DFT results

transition-state theory on r2SCAN+rVV10 predicts that the reaction H2(g) + Cl* → H* + HCl(g) (exchange with a surface group; the molecule's H atom bonds to the surface group's Cl atom, and the rest of the molecule stays on the surface) at a surface Ga atom on otherwise uncovered (110) surface of GaSb (a neighbouring Sb bears H, 1.58 nm² cell) (remark: not checked against measurements; the products lie above the transition state) has a common logarithm of the barrier-crossing frequency per free site, in s⁻¹, from the gas at 1 Torr and 400 °C of -2.9, a common logarithm of the barrier-crossing frequency per free site, in s⁻¹, from the gas at 1 Torr and 550 °C of -1.8 and a common logarithm of the barrier-crossing frequency per free site, in s⁻¹, from the gas at 1 Torr and 700 °C of -1.0.

transition-state theory on ωB97M-V//r2SCAN+rVV10 predicts that the reaction H2 → H* + H* (dissociative adsorption) on clean (110) surface of InAs (1.57 nm² cell) (remark: r2SCAN+rVV10 missed its lab check on barriers) has a common logarithm of the barrier-crossing frequency per free site, in s⁻¹, from the gas at 1 Torr and 100 °C of -17.2, a common logarithm of the barrier-crossing frequency per free site, in s⁻¹, from the gas at 1 Torr and 200 °C of -12.7, a common logarithm of the barrier-crossing frequency per free site, in s⁻¹, from the gas at 1 Torr and 300 °C of -9.8 and a common logarithm of the barrier-crossing frequency per free site, in s⁻¹, from the gas at 1 Torr and 400 °C of -7.7.

transition-state theory on RPBE//r2SCAN+rVV10 predicts that the etch step (*Ge)2(*GeH)GeBr + HCl(g) → (*Ge)2GeBrCl + *GeH2 (HCl breaking the Ge-Ge dimer bond) on hydrogen-passivated Ge(100)-2×1 surface with one hydrogen atom on each dimer atom (1.28 nm² cell) (remark: r2SCAN+rVV10 missed its lab check on barriers; a lower path may exist) has a log10 of the elementary-step rate per free surface site in s⁻¹ from the gas at p = 1 Torr and T = 25 °C of -25.0, a log10 of the elementary-step rate per free surface site in s⁻¹ from the gas at p = 1 Torr and T = 250 °C of -12.9 and a log10 of the elementary-step rate per free surface site in s⁻¹ from the gas at p = 1 Torr and T = 600 °C of -6.3.

transition-state theory on HSE06-D3(BJ)//r2SCAN+rVV10 gives the reaction O-Mn(EtCp)* + N2H4 → O-Mn(NHNH2)* + EtCpH (co-reactant's ligand exchange; following O-H* + Mn(EtCp)2 → O-Mn(EtCp)* + EtCpH; the grafted Mn is bonded to one O and one OH of the surface) on α-cristobalite SiO2(101) with 4.9 single silanols per nm² (1.63 nm² cell) (remark: r2SCAN+rVV10 missed its lab check on barriers; the products lie above the transition state) a common logarithm of the barrier-crossing frequency per free site, in s⁻¹, from the gas at 1 Torr and 100 °C of -1.3, a common logarithm of the barrier-crossing frequency per free site, in s⁻¹, from the gas at 1 Torr and 200 °C of -0.9, a common logarithm of the barrier-crossing frequency per free site, in s⁻¹, from the gas at 1 Torr and 300 °C of -0.6, a common logarithm of the barrier-crossing frequency per free site, in s⁻¹, from the gas at 1 Torr and 400 °C of -0.4, a log10[k(100 °C)/s⁻¹], starting from the adsorbed state of -0.6 and a log10[k(200 °C)/s⁻¹], starting from the adsorbed state of 2.1.